DFT results

Calculations on Sn3Ag2Ca2 (Cmcm, No. 63) with DFT-r2SCAN yield a formation energy of -0.46 eV/atom.

Calculations on Fe5Cr (Cmmm, No. 65) with DFT-r2SCAN yield a mean interband ε2 from 800 to 2500 nm of 47.

Calculations on NbTaCa2N4 (P2/m, No. 10) with DFT-r2SCAN yield a permittivity at 633 nm (ε1) of 4.1 and a permittivity at 633 nm (ε2) of 1.7.

With r²SCAN + SOC, we obtain for CsTlAl2Cl8 (R-3) a valence spin splitting of 0.00 meV, a valence spin splitting coefficient α of 0.00 eV Å, a conduction spin splitting of 0.00 meV and a conduction spin splitting coefficient α of 0.00 eV Å.